At the PBEsol level, Rh5Ag (Cmmm) shows a B0 of 251 GPa.
According to PBEsol, 9R-ZnS (R3m) has a B0 of 79 GPa. Experimentally, ZnS (zincblende, F-43m) has a bulk modulus of 77.6 GPa.